Calculated properties

Ta at the Σ3 (112)[1-10] symmetric tilt grain boundary in bcc Mo (one solute atom per 0.73 nm²) was studied in DFT-PBEsol (remark: the same calculation in r2SCAN missed its lab check), where its segregation energy from a substitutional site in bulk Mo (negative if bound) (most stable site) equals 0.04 eV.